| Formula | Space group | Case | Theory | Remark | Result |
|---|---|---|---|---|---|
| interstitial H near the interface of SiO2 on Si(111) | - | 0.1 Å into the amorphous SiO2 from interface 2, bonded to 2 Si at charge +1, bonded to 1 Si at charge -1 | HISS | one site in one model; a metastable level in HSE06; the same calculation in HSE06 missed its lab check | defect level (+1/0) above EV of silicon 1.13 eV; defect level (0/-1) above EV of silicon 1.16 eV |
| NH₃-covered Al-terminated RuAl(100) | - | 1.07 nm² cell | harmonic free energies on optB88-vdW//rev-vdW-DF2 | not checked against measurements; rough, and ignores reactions | equilibrium surface coverage at 200 °C under 10 Pa of NH₃ 0.0 per nm²; equilibrium surface coverage at 300 °C under 10 Pa of NH₃ 0.0 per nm²; equilibrium surface coverage at 400 °C under 10 Pa of NH₃ 0.0 per nm² |
| hydroxylated α-Al2O3(0001), with 15.3 bridging OH per nm² | - | band of the symmetric Mo-F stretch of F bonded to Mo (mixed with the bend of OH bonded to two Al; one mode per cell) at the reacting site after the step O-H* + O-MoF5* → (O)2MoF4* + HF (earlier: MoF6 binds at O-H and loses F as HF), 1.4 nm² cell | r²SCAN+rVV10 | the product may have lower forms | average length of the stretching bonds 1.881 angstrom; bond-projected interatomic force constant in Cartesian coordinates 18.7 eV/Å² |
| Si(110)-H surface (one H on each top Si atom) at an adsorbed HCl coverage of 0.8 per nm² | - | 1.25 nm² cell | r²SCAN+rVV10 | a rebuilt layer, which a real surface needn't reach | mean Bader charge per added chlorine atom bonded to 1 Si -0.78 e; mean bonded Cl-Si interatomic distance, added Cl attached to 1 Si 2.094 angstrom |
| zinc blende AlP | F-43m | C(Al), charge +1, no free-carrier scattering | r²SCAN + T-matrix and Boltzmann transport | this method missed its lab check on dopants that give free carriers; the defect's scattering is probably a little low | κph (T = 300 K, n_def = 1 × 10¹⁷ cm⁻³) 106 W/m·K; lattice thermal conductivity (LTC) with 1 × 10^18 defects/cm^3 at room temperature 105 W/m·K; lattice thermal conductivity at room temperature for a defect concentration of 1 × 10¹⁹ cm⁻³ 96.1 W/m·K; phononic thermal conductivity at room temperature with 1 × 10²⁰ defects per cubic centimeter 64.2 W/m·K; phonon thermal conductivity at room temperature and a defect density of 1 × 10²¹ cm⁻³ 30.1 W/m·K |
| adlayer of OH on Si-terminated PtSi(011) (axes b < a < c) | - | 1.58 nm² cell | optB88-vdW//rev-vdW-DF2 | not checked against measurements; the surface itself rearranges; lies above a mixture of thinner and denser layers in rev-vdW-DF2; may be far too high, as forms that rebuild the surface were set aside | ΔEf per adsorbate at 10.8 nm^-2 vs. H₂O(g) and H₂(g), mean -1.02 eV; ΔEf per adsorbate at 12.0 nm^-2 vs. H₂O(g) and H₂(g), mean -0.95 eV |
| low-density amorphous structure of InGaZnO₄ at 5.53 grams per cubic centimetre | - | O atom (bonded to 1 In, 1 Ga and 1 Zn; 2.65 Å from the defect) at an O vacancy (charge 0; the missing O was bonded to 2 In, 1 Ga and 1 Zn; nearest metals Zn at 1.5 Å, Ga at 1.6 Å, In at 2.3 Å, In at 2.6 Å and Zn at 3.8 Å) | LAK on r²SCAN geometries | such values missed their lab check; a learned potential made the glass | C_Q (e²qQ/h) of ¹⁷O 4.29 MHz |
| In-Ga-Zn oxide (amorphous, 1:2:1 metal atomic ratio) | - | O atom (bonded to 1 In, 2 Ga and 1 Zn; 3.82 Å from the defect) at an O vacancy holding one H (charge +1; as H on metal; the missing O was bonded to 1 In, 1 Ga and 1 Zn; nearest metals Ga at 1.7 Å, Zn at 1.9 Å, In at 2.9 Å, Zn at 3.5 Å and Ga at 3.5 Å) | HSE06 on r²SCAN geometries | such values missed their lab check; a learned potential made the glass; includes a lasting rearrangement of the glass | C_Q (e²qQ/h) of ¹⁷O 4.53 MHz |